Simulation summary

2H-niobium(IV) telluride was studied in HSE06+D3(BJ), where its density of states within about 0.2 eV of the Fermi level equals 0.751 states/eV per atom.